DFT results

detailed balance with unit sticking on RPBE//rev-vdW-DF2 predicts that Rh(C2H4)2Cp adsorbed on Rh(100) (remark: the same calculation in rev-vdW-DF2 missed its lab check on binding energies; an adsorbate's ring lies on the surface, and has nearly left its metal; some starts fell apart, so it may be short-lived) has a log10(k_d/s⁻¹) for desorption at 200 °C of 9.3, a log10(k_d/s⁻¹) for desorption at 300 °C of 10.8 and a log10(k_d/s⁻¹) for desorption at 400 °C of 11.9.
detailed balance with unit sticking on r2SCAN+rVV10//rev-vdW-DF2 predicts that CH₃C(CH₂)CH₃ adsorbed on the Hf/N termination of HfN(100) (remark: the same calculation in rev-vdW-DF2 missed its lab check on binding energies) has a log10(k_d/s⁻¹) for desorption at 200 °C of 2.3, a log10(k_d/s⁻¹) for desorption at 300 °C of 4.8 and a log10(k_d/s⁻¹) for desorption at 400 °C of 6.6.
detailed balance with unit sticking on optB88-vdW//rev-vdW-DF2 predicts that CH₃CCH surface species on a Ni₂Al₃(101̄1) slab with aluminum termination (remark: the same calculation in rev-vdW-DF2 missed its lab check on binding energies) has a log10(k_d/s⁻¹) for desorption at 200 °C of -10.8, a log10(k_d/s⁻¹) for desorption at 300 °C of -5.9 and a log10(k_d/s⁻¹) for desorption at 400 °C of -2.4.
detailed balance with unit sticking on optB88-vdW//rev-vdW-DF2 gives atomic F adsorbed on Al/Cu-terminated η2-CuAl(001) (axes b < c < a) (remark: the same calculation in rev-vdW-DF2 missed its lab check on binding energies) a log10(k_d/s⁻¹) for desorption at 200 °C of -47.5, a log10(k_d/s⁻¹) for desorption at 300 °C of -36.7 and a log10(k_d/s⁻¹) for desorption at 400 °C of -29.2.
detailed balance with unit sticking on RPBE//rev-vdW-DF2 predicts that AlH₃ adsorbed on the Al/Ru termination of RuAl(110) (remark: the same calculation in rev-vdW-DF2 missed its lab check on binding energies) has a log10(k_d/s⁻¹) for desorption at 200 °C of -19.5, a log10(k_d/s⁻¹) for desorption at 300 °C of -13.4 and a log10(k_d/s⁻¹) for desorption at 400 °C of -9.1.
detailed balance with unit sticking on optB88-vdW//rev-vdW-DF2 predicts that AlH2(iPr-amd) adsorbed on Al/Ni-terminated NiAl(110) (iPr-amd: N,N'-diisopropylacetamidinate) (remark: the same calculation in rev-vdW-DF2 missed its lab check on binding energies) has a log10(k_d/s⁻¹) for desorption at 300 °C of -1.2 and a log10(k_d/s⁻¹) for desorption at 400 °C of 1.6.
detailed balance with unit sticking on optB88-vdW//rev-vdW-DF2 predicts that Al(C2H5)I2 adsorbed on Al/Cu-terminated θ-CuAl2(101) (remark: the same calculation in rev-vdW-DF2 missed its lab check on binding energies; some starts fell apart, so it may be short-lived) has a log10(k_d/s⁻¹) for desorption at 200 °C of -1.8, a log10(k_d/s⁻¹) for desorption at 300 °C of 1.5 and a log10(k_d/s⁻¹) for desorption at 400 °C of 3.8.